## TiTaWCo9 [P3m1], +1.2% uniaxial strain along [0001]
r2SCAN meta-GGA results
lattice constant a: 5.033 Å
lattice constant c: 6.253 Å
density: 11.41 g/cm³
mean distance to the nearest neighbour: 2.506 Å
shortest distance from Co to its first shell of neighbours: 2.497 Å
longest distance from Co to its first shell of neighbours: 2.564 Å

## As2V2O7 [P2_1/c]
PBE+U results
volume: 12.9 Å³/atom